First-principles data

Q: What does MACE-MPA-0 (machine-learned potential) give for MnCoPd₂Pt₈ in No. 107?
A: The formation energy is -0.09 eV/atom.

Q: What does r²SCAN+rVV10 give for GeH₃BCl₅NSi in No. 11?
A: The volume is 19.5 Å³/atom.

Q: What does PBEsol give for Fe₆N in No. 162?
A: The volume is 10.2 Å³/atom.

Task: estimate the PBEsol result for Fe₂BiSbO₈ in No. 71.
Answer: volume 11.1 Å³/atom

Q: What does LDA give for stannite Cu₂HgSnSe₄?
A: The reflectance at 589 nm is 30.16 %, the refractive index at 589 nm is 2.845, the extinction coefficient at 589 nm is 1.228, the refractive index at 193 nm is 1.816 and the extinction coefficient at 193 nm is 1.983.

Task: estimate the SevenNet-l3i5 (machine-learned potential) result for TiNb₆ in No. 139 (remark: without LO-TO splitting).
Answer: highest zone-center phonon 191 cm-1

Q: What does r2SCAN give for MnInF₆ in No. 166?
A: The density of states within about 0.2 eV of the Fermi level is 0.111 states/eV per atom, the spin polarisation near the Fermi level is -14.95 % and the largest spin moment on one atom is 2.449 μB.

Q: What does r2SCAN give for Ta₅W₄Ru in No. 123?
A: The density of states within about 0.2 eV of the Fermi level is 0.494 states/eV per atom.

Task: estimate the MVS result for KBiHf₂O₆ in No. 146 (remark: doubtful).
Answer: electron effective mass 0.59 m_e

Q: What does SevenNet-l3i5 (machine-learned potential) give for Fe₃Pt₂Ni₃ in No. 115?
A: The bulk modulus is 180 GPa.

Task: estimate the r2SCAN result for BaHfAs₂O₈ in No. 12 (remark: doubtful: two programs disagree under PBEsol).
Answer: electron effective mass 0.50 m_e

Q: What does PBEsol give for chalcopyrite CuBSe₂ in No. 122?
A: The computed band gap is 1.36 eV.

Q: What does TM give for RuPt₂Ni₂Al₅ in No. 99?
A: The computed band gap is 0.00 eV.

Q: What does BEEF-vdW give for Ca₂ScAuS₆ in No. 225?
A: The volume is 23.3 Å³/atom.

Task: estimate the SCAN result for TiNiPb in F-43m (on the lattice of TiPtPb).
Answer: magnetic moment 0.00 μB/atom

Task: estimate the PBEsol result for RuCo₅Cu₂ in No. 71 ([001], [100] shear strain component = +3%).
Answer: magnetic moment 1.03 μB/atom